Calculated properties

formula & space group & case & functional & remark & electronic density of states near the Fermi level (within about 0.2 eV) [states/eV per atom] \\
\hline
Ir1 Pt1 W2 & No. 123 & (110) facet, 5.8-Å-thick slab & PBEsol & doubtful & 1.037 \\
Zr2TaSe6 & R-3 & sheet, 2 layers & HISS+SOC & doubtful: the average over energy may be far from the value at the Fermi level itself, and can even change the other way & 0.326 \\